Calculated properties

formula; space group; case; theory; remark; result
Ga5ZnAg6(010) surface; C2/m; 4.4 Å thick layer; GAM; doubtful; mean density of states in a window of roughly ±0.2 eV centred on E_F 0.580 states/eV per atom
ordered PbS0.25Se0.5Te0.25; P4/mmm; -; SevenNet-0 (machine-learned potential); -; "single-crystal elastic constant C44 9.87 GPa; polycrystalline Poisson's ratio ν (Hill average) 0.308; polycrystalline longitudinal sound velocity 2.903 km/s; transverse elastic wave velocity in the polycrystal 1.529 km/s; Debye temperature from elastic constants 162.4 K"
Ni2SiO4; Fd-3m; Pd substituting for Ni, 1 in 8; r2SCAN; -; maximum local spin moment 1.687 Bohr magnetons
SiBi4Se7; P-3m1; Ge-for-Bi substitution (GeBi) (site 1 of 2), substituted fraction x = 1/12; r²SCAN+rVV10; doubtful: the moment doesn't fit the electron count, so bands are partly filled on this k-mesh; "computed largest spacing between adjacent energy levels near the Fermi level 0.382 eV; computed energy gap between occupied and unoccupied states 0.000 eV"
ordered ZrCuGe0.5Si0.5P; P-4m2; neutral Ge on the Si site (GeSi), 32-atom simulation cell; r2SCAN; -; "mean outward relaxation of the nearest neighbours around the defect 0.022 Å; max. displacement of host atoms 0.031 Å"
Rh12PtCo2; I4/m; -; PET-OMat-S (machine-learned potential); -; "shear modulus (VRH average) 128.7 GPa; polycrystalline Young's modulus (Hill) 323.7 GPa; single-crystal elastic constant C11 369.2 GPa; single-crystal elastic constant C12 137.5 GPa; single-crystal elastic constant C13 160.9 GPa; single-crystal elastic constant C33 343.8 GPa"
InCo2U2(100) surface; P4/mbm; 11.0 Å thick layer; PBEsol; -; "⟨d_NN⟩ 2.533 Å; film thickness (nucleus to nucleus) 9.353 Å; smallest interatomic separation 2.434 Å"
Ti3Se; Pm-3n; -; RPA@r²SCAN; -; heat of formation -0.4 eV atom⁻¹
W3CrAg2Sc2O16; P-4m2; -; r²SCAN+rVV10; doubtful: it includes the strain energy of another functional's geometry; mixing energy relative to ScAgCr2O8 and ScAgW2O8 in the I-4m2 structure -19.20 meV atom⁻¹
MgCdSeTe; Cc; -; HSE06; -; heat of formation -0.9 eV atom⁻¹
Ta3Sr4NaO12; Im-3m; -; MACE-MPA-0 (machine-learned potential); -; "polycrystalline Poisson's ratio ν (Hill average) 0.255; polycrystalline longitudinal sound velocity 5.882 km/s; transverse elastic wave velocity in the polycrystal 3.373 km/s; Debye temperature from elastic constants 464.4 K"
Pd5Co; Cmmm; -; MEAM (force field); -; lowest optical phonon frequency at Γ (imaginary shown as negative) 133.7 1/cm
ordered Sr0.2Ca0.8S; C2/m; -; PBEsol; doubtful; m_e* 0.40 mₑ
BiFeO4; Cmmm; -; PET-OMat-S (machine-learned potential); -; volume 13 Å³/atom
Ti2VO4; Fdd2; (100) surface, 7.1 Å film; PBEsol; -; "mean density of states in a window of roughly ±0.2 eV centred on E_F 0.556 states/eV per atom; DOS spin polarization near E_F 10.19 %; maximum local spin moment 1.569 Bohr magnetons"
InNb5; P4/mmm; -; r²SCAN+SOC; -; mean density of states in a window of roughly ±0.2 eV centred on E_F 0.759 states/eV per atom
TiSc2B6(10-10) surface; P6/mmm; 9.3 Å thick layer; r²SCAN+D3(BJ)-ATM; -; surface formation energy 3.3 J/m^2
Pd3S; Cmcm; Cd-for-Pd substitution (CdPd) (10-fold site), substituted fraction x = 1/24; r2SCAN; -; substitution energy E_sub 0.2 eV
Al3Fe2Re; P2/m; -; PBEsol+DMFT; -; "largest long-lived d-shell local moment in the paramagnetic state 0.659 Bohr magnetons; largest instantaneous d-shell magnetic moment 1.792 Bohr magnetons; quasiparticle mass enhancement 1.629"
CrV2Ti2C5; R3m; neutral vanadium on the Cr site, relative to the pure elements, supercell of 40 atoms; r2SCAN; doubtful; defect formation enthalpy ΔH_f -1.3 eV
RhMoZrHf; P4mm; neutral Mo on the Rh site (MoRh), 32-atom simulation cell; HSE06; -; mean density of states in a window of roughly ±0.4 eV centred on E_F 0.676 states/eV per atom
hexagonal TiBaO3; -; Sc-for-Ti substitution (ScTi) (site 1 of 2), substituted fraction x = 1/6; optB86b-vdW; doubtful: it includes the strain energy of another functional's geometry; substitution energy E_sub 1.2 eV
NiGdP; P63/mmc; Se-for-P substitution (SeP), substituted fraction x = 1/12; PBEsol; -; "lattice constant a 3.891 Å; unit-cell edge length c 15.40 Å; average nearest-neighbor distance at the 3-coordinate dopant site 2.327 Å; relative change in volume per atom 0.558 %"
AlP3; R-3m; -; PBEsol; -; volume 17 Å³/atom